When the gas-phase protolysis Cu(hfac)(cod) + HCl → Cu(cod)Cl + Hhfac (Hhfac: hexafluoroacetylacetone (enol), cod: 1,5-cyclooctadiene, hfac: hexafluoroacetylacetonate) is calculated with ωB97X-D3(BJ), the length of the reacting Cu–O bond in the first reactant is 1.99 Å, the Mayer bond order of the first reactant's reacting copper–oxygen bond is 0.80, the Cu Hirshfeld charge (first reactant) is 0.42 e, the separation between the H and Cl atoms of the second reactant's reacting bond is 1.28 Å and the Mayer bond order of the reacting H-Cl bond in the second reactant is 0.99. When the reactant complex of the gas-phase ligand exchange Cu(P(CH3)3)(acac) + BH3 → CuH(P(CH3)3) + BH2OC(CH3)(CHC(CH3)(O)) (singlet; acac: acetylacetonate) is calculated with ωB97X-D3(BJ), the distance between the Cu and O atoms whose bond is broken in the reaction is 1.95 Å, the Mayer bond order (MBO) of the Cu–O bond cleaved during the reaction is 0.64, the distance between the B and H atoms whose bond is broken in the reaction is 1.22 Å, the Mayer bond order (MBO) of the B–H bond cleaved during the reaction is 0.88, the Cu–H distance (bond formed in the reaction) is 2.78 Å and the MBO(Cu–H) for the bond formed during the reaction is 0.00.